Simulation summary

HSE06-D3(BJ)//r2SCAN+rVV10 predicts that the etch step (*Si)2(*SiH)SiH + H(g) → (*Si)(*SiH)SiH2 + *Si (H• breaking the Si-Si back bond; doped with As; As in place of a subsurface Si, two bonds from the site) on Si(100)-(2×1), with one H on each dimer atom (1.18 nm² cell) (remark: for very heavy doping, and the dopant's effect is uncertain by about 0.1 eV; its k-points omit Γ, so the gap may be too wide) has a theoretical thin-slab band gap including surface states with the products adsorbed of 1.40 eV.
HSE06-D3(BJ)//r2SCAN+rVV10 gives the etch step (*O)SiF3 + CHF3(g) → *OCHF2 + SiF4(g) (CHF3 breaking the last Si-O back bond; once the site has reacted with 2 HF) on SiO2(101) surface in the α-cristobalite phase with a silanol number of 4.9 OH/nm² (single silanols) (A_cell = 1.63 nm²) a theoretical electronic gap of the starting thin slab model, counting surface states of 7.73 eV, a vacuum-aligned HOMO level of the starting slab of -9.20 eV, a vacuum-aligned LUMO level of the starting slab of -1.47 eV, a theoretical band gap of the thin slab at the transition state, including surface states of 3.77 eV, a theoretical E_g (thin slab with surface states, after the step, any gaseous product desorbed) of 7.75 eV and an E_HOMO of the reacted slab (E_vac = 0, any gas product removed) of -9.10 eV.